Simulation summary

Within DFT-HSE06, Sn substituting for In in BaIn2Sb [P4mm] (1 in 16) is found to have a substitution energy of 0.35 eV.
Within MACE-MPA-0+D3(BJ) (machine-learned potential), Ca substituting for Mg in MgLa2PtO6 [P21/c] (1 in 4) is found to have a substitution energy of 0.08 eV.
A K dopant on a Ba site (K<sub>Ba</sub>) (13-fold site) in GaBa<sub>5</sub>Si<sub>2</sub> [Fmmm] (1/20 substitution) was studied in DFT-HSE06, where its substitution energy equals 0.99 eV.
Within r2SCAN+SOC, W substituting for Ta in Ta3Sn [Pm-3n] (1 in 24) (remark: doubtful: it includes the strain energy of another functional's geometry) is found to have a substitution energy of 0.33 eV.
A Bi dopant on a Mn site (Bi<sub>Mn</sub>) in AlMn [Pm-3m] (1/16 substitution) was studied in DFT-r2SCAN, where its substitution energy equals 3.88 eV.
Within PET-OMat-S (machine-learned potential), an Al dopant on an In site (Al<sub>In</sub>) in InPt<sub>2</sub>La<sub>2</sub> [P4/mbm] (1/6 substitution) is found to have a substitution energy of 0.34 eV.
Sb substituting for Se (next to 2 Bi, 1 La and 3 Li) in Li2LaBiSe4 [P2/m] (1 in 16) was studied in BLYP (remark: doubtful: it includes the strain energy of another functional's geometry), where its substitution energy equals 1.89 eV.
Within r2SCAN-L, Pb substituting for Nb in NbMoN [P3m1] (1 in 9) (remark: doubtful: it includes the strain energy of another functional's geometry) is found to have a substitution energy of 3.45 eV.
A Br dopant on an At site (Br<sub>At</sub>) in FrAt [Pm-3m] (1/16 substitution) was studied in DFT-r2SCAN, where its substitution energy equals -0.45 eV.
Within DFT-r2SCAN, a Sn dopant on an Al site (Sn<sub>Al</sub>) in AlAgS<sub>2</sub> [P3m1] (1/9 substitution) is found to have a substitution energy of 2.83 eV.
Within DFT-r2SCAN, a Sr dopant on a La site (Sr<sub>La</sub>) (7-fold site) in Pb<sub>4</sub>Ni<sub>3</sub>La<sub>4</sub> [R3] (1/12 substitution) is found to have a substitution energy of 0.33 eV.
Within DFT-PBEsol, a P dopant on a Si site (P<sub>Si</sub>) (site 7 of 10) in Sn<sub>2</sub>Si<sub>5</sub> [P1] (1/20 substitution) is found to have a substitution energy of 0.30 eV.
Within DFT-r2SCAN, a N dopant on an O site (N<sub>O</sub>) (next to 2 Al and 1 As) in AlAsO<sub>4</sub> [Cmmm] (1/32 substitution) is found to have a substitution energy of 4.82 eV.
Within AM05, a Sn dopant on a Ni site (Sn<sub>Ni</sub>) in D011 Al<sub>3</sub>Ni (1/8 substitution) (remark: doubtful: it includes the strain energy of another functional's geometry) is found to have a substitution energy of 3.59 eV.
Within DFT-PBEsol, a Fe dopant on a Rh site (Fe<sub>Rh</sub>) (site 1 of 2) in Rh<sub>2</sub>Mo [Pnma] (1/16 substitution) is found to have a substitution energy of 0.59 eV.
A Pb dopant on a Ta site (Pb<sub>Ta</sub>) in Pd<sub>2</sub>Ta [Immm] (1/9 substitution) was studied in r2SCAN+SOC (remark: doubtful: it includes the strain energy of another functional's geometry), where its substitution energy equals 1.56 eV.
A Sn dopant on a Li site (Sn<sub>Li</sub>) in ilmenite NbLiO<sub>3</sub> (1/8 substitution) was studied in r2SCAN+D3(BJ)-ATM, where its substitution energy equals 4.64 eV.
A Ge dopant on a Ga site (Ge<sub>Ga</sub>) in Ga<sub>2</sub>FeZr<sub>6</sub> [P-62m] (1/6 substitution) was studied in DFT-HSE06, where its substitution energy equals -0.72 eV.
A Sn dopant on an Al site (Sn<sub>Al</sub>) in AlLa<sub>3</sub>BeS<sub>7</sub> [P6<sub>3</sub>] (1/4 substitution) was studied in mBEEF (remark: doubtful: it includes the strain energy of another functional's geometry), where its substitution energy equals 3.16 eV.
Within DFT-HSE06, a Sb dopant on a Si site (Sb<sub>Si</sub>) in Ni<sub>2</sub>ZrSi<sub>2</sub> [I4/mmm] (1/10 substitution) is found to have a substitution energy of 1.43 eV.
A Rh dopant on an Ir site (Rh<sub>Ir</sub>) (4-fold site) in Sn<sub>2</sub>Ir<sub>2</sub>Ba [Cmme] (1/12 substitution) was studied in optB88-vdW (remark: doubtful: it includes the strain energy of another functional's geometry), where its substitution energy equals -0.55 eV.
Within DFT-PBEsol, a Ni dopant on an Au site (Ni<sub>Au</sub>) in CuAuYMg [F-43m] (1/8 substitution) is found to have a substitution energy of 1.17 eV.
Within SevenNet-0 (machine-learned potential), a Si dopant on a P site (Si<sub>P</sub>) in CoPSe [Pca2<sub>1</sub>] (1/8 substitution) is found to have a substitution energy of 0.02 eV.
Within DFT-r2SCAN, a Sn dopant on a Sb site (Sn<sub>Sb</sub>) (next to 1 Al and 3 In) in AlInAsSb [R3m] (1/8 substitution) is found to have a substitution energy of 0.78 eV.